## wurtzite indium mononitride, W incorporated on the In sublattice (WIn), charge state +3
PBEsol results
remark: from a small supercell, whose images affect the defect strongly; the host's gap nearly or wholly closes in this functional
on-site force constant of W (softest direction): 41.6 eV/Å²
on-site force constant of W (intermediate direction): 42.7 eV/Å²
on-site force constant of W (stiffest direction): 42.7 eV/Å²